Simulation summary

Q: What does r²SCAN+rVV10 give for Ga/W co-substituted anatase TiO$_{2}$ with 2 Ga and 1 W on the Ti sublattice per 8 f.u. (lowest-energy configuration found, relaxed to zero stress, space group Cm) (remark: not checked against measurements)?
A: The average distance from Ti to its bonded neighbors is 1.943 Å, the length of the shortest bond to any titanium atom is 1.855 Å, the Ti-site ECoN is 5.8, the maximum displacement d$_{max}$ of Ti from its ideal site is 0.09 Å, the average distance from Ga to its bonded neighbors is 1.968 Å and the length of the shortest bond to any gallium atom is 1.929 Å.